Simulation summary

According to DFT-r2SCAN, ZrO2 (polar orthorhombic Pca2₁) doped with Mg on 3.12% of the cation sublattice and charge-balanced by vacancies on 1.56% of O sites (film orientation (001), biaxial strain +1%, alloy model: one Zr31MgO63 SQS, domain state: single, tensor axes: 1 = long axis, 3 = P direction from the fluorite reference) (remark: not checked against measurements) has an effective d33 of a film clamped by its substrate, along the film normal of -4.61 pm/V.

According to r²SCAN+rVV10, P(NMe2)3 adsorbed on hydroxylated α-Al2O3(0001), with 15.3 bridging OH per nm² (not dissociated, surface concentration 0.73E14 cm-2) has a surface deformation energy of 0.05 eV, an adsorbate deformation energy of 0.03 eV, an E_int between the deformed adsorbate and surface of -0.94 eV and a ΔEc,nl on adsorption (nonlocal dispersion term) of -0.49 eV.